DFT-HSE06 gives a tetragonal Y5Pd4Ga(110) slab (P4/mmm, no. 123) (7.4 Å film) (remark: doubtful: it includes the strain energy of another functional's geometry) a surface energy of 1.1 J m-2.